Computed values

When a Zn atom (bonded to 4 O at 1.92 to 2.19 Å) in low-density a-InGaZnO4 (ρ = 5.53 g/cm³) (non-defective cell, melt-quench realization 8) is calculated with r2SCAN meta-GGA (remark: such values missed their lab check; a learned potential made the glass), the quadrupole coupling C_Q of ⁶⁷Zn is 45.2 MHz and the field-gradient asymmetry η is 0.46.